Calculated properties

1. lanthanum copper arsenide (La₄Cu₅As₈) (space group No. 38): DFT-r2SCAN volume 20.1 Å³ per atom
2. thallium indium tin chloride (TlInSnCl₆) (space group No. 149): r2SCAN+rVV10 volume 31.2 Å³ per atom
3. ErYO₂CN₂ (space group No. 156): DFT-r2SCAN volume 13.7 Å³ per atom
4. rubidium fluoride (RbF₂) (space group No. 139): DFT-r2SCAN volume 19.2 Å³ per atom
5. cerium yttrium oxide (Ce₉YO₂₀) (space group No. 2): DFT-r2SCAN volume 13.4 Å³ per atom
6. thallium indium chloride (Tl₄InCl₅) (space group No. 79): r2SCAN+rVV10 volume 30.9 Å³ per atom
7. silver copper cobalt fluoride (AgCuCo₂F₈) (space group No. 65): r2SCAN+U volume 12.3 Å³ per atom
8. niobium tin boride (Nb₂SnB) (space group No. 194): DFT-r2SCAN volume 16.4 Å³ per atom
9. intermetallic CrAu₄Zn₃ (space group No. 166): DFT-r2SCAN volume 15.9 Å³ per atom
10. La4CoRh (space group C2/m): DFT-r2SCAN volume 31.0 Å³ per atom
11. intermetallic ZrNb₂Co (space group No. 11): DFT-r2SCAN volume 17.5 Å³ per atom
12. calcium scandium protactinium sulfide (Ca₂ScPaS₆) (space group No. 14): DFT-r2SCAN volume 23.3 Å³ per atom